When K2RaIrO4 (#119) is calculated with DFT-r2SCAN, the net magnetic moment μ is 0.00 μB/atom.
When La2Al3Ge (#25) is calculated with DFT-r2SCAN, the occupation n_4s per Ge atom is 1.2, the centre of gravity of the occupied Ge 4s states with respect to the Fermi energy is -9.11 eV, the occupation n_4p per Ge atom is 3.0 and the centre of gravity of the occupied Ge 4p states with respect to the Fermi energy is -2.81 eV.
When Cs2U2S5 (#64) is calculated with r2SCAN+rVV10 shifted to the HSE06 gap, the RI (long-wavelength limit) is 2.48, the electronic contribution to the dielectric constant is 6.13, the index of refraction n for 589 nm light is 2.99, the long-wavelength birefringence is 0.338, the birefringence Δn at 589 nm is 0.889 and the direct absorption onset at α = 1 μm⁻¹ is 2.11 eV.
When LiMg2In3 (#65) is calculated with DFT-r2SCAN, the L* is 87, the CIE 1976 a* coordinate is -2, the CIELAB b* is -4 and the chroma in the CIE L*a*b* colour space is 5.
When Rb5ClF4 (#12) is calculated with r2SCAN+rVV10, the effective mass mn* for electrons 20° away from [101] is 0.46 mₑ, the electron effective mass along [10−1] is 0.47 mₑ and the electron effective mass along b is 0.48 mₑ.
We ran r2SCAN+rVV10 on Cs2Li2GeS4 (#2) and found that its effective mass mn* for electrons 20° away from [101] is 0.47 mₑ, its effective mass mn* for electrons 7° away from [10−1] is 0.54 mₑ and its conduction-band effective mass at 6° to the b direction is 1.7 mₑ.
When Ni2CuZn (#8) is calculated with DFT-r2SCAN, the reflectivity at 450 nm is 54 %, the reflectivity at 550 nm is 58 %, the reflectivity at 633 nm is 61 % and the reflectivity at 650 nm is 61 %.
We ran r2SCAN+U on CoInGa2O6 (C2/c) and found that its me* is 24.00 mₑ.
When Fr2MnF5 (#123) is calculated with r2SCAN+U, the net magnetic moment μ is 0.00 μB/atom.
We ran DFT-r2SCAN on CoAgSn4 (#15) and found that its mean Bader atomic volume of cobalt is 13.7 Å³, its mean Bader atomic volume of silver is 23.2 Å³ and its mean Bader atomic volume of tin is 25.8 Å³.
When Cu5Al (#12) is calculated with DFT-r2SCAN, the Vzz(Al) is 0.26 ×10²¹ V/m², the electric field gradient asymmetry η at the aluminum nucleus is 0.84, the Al quadrupolar coupling constant CQ (absolute value) is 0.911 MHz and the Al NQR frequency ν_NQR (highest line) is 0.247 MHz.
We ran DFT-r2SCAN on CmSb3O9 (Cmcm) and found that its ΔE to next VB (same spin) is 0.02 eV.
When ZnNiGaO4 (#15) is calculated with r2SCAN+U, the occupation n_3d per Zn atom is 9.9, the occupied Zn 3d band center relative to the valence band maximum is -4.93 eV, the occupation n_3d per Ni atom is 8.1, the occupied Ni 3d band center relative to the valence band maximum is -3.54 eV, the occupation n_4s per Ga atom is 0.5 and the occupied Ga 4s band center relative to the valence band maximum is -6.27 eV.
We ran DFT-r2SCAN on K2U3Te4O18 (#2) and found that its V/N is 16.0 A^3/atom.
We ran HSE06 with spin–orbit coupling on Ga2SiS (#122) and found that its mh* in the heaviest direction is 0.82 mₑ, its m*_DOS,h is 2.4 mₑ and its effective density of states for holes at room temperature is 9.5e+19 cm⁻³.
We ran r2SCAN+rVV10 on BaSrAuN (#63) and found that its conduction-band density-of-states effective mass is 0.63 mₑ, its 300 K effective density of conduction-band states NC is 1.3e+19 cm⁻³, its energy separation to the next conduction band is 0.60 eV, its effective hole mass is 0.56 mₑ, its m*_DOS,h is 1.4 mₑ and its effective density of states for holes at room temperature is 4.3e+19 cm⁻³.